trigonal MgCdS2 [No. 156], -0.5% [1-100] uniaxial strain by PBE -> calculated min. direct gap 1.904 eV
cinnabar-type HgO by HSE06@PBE -> calculated min. direct gap 2.357 eV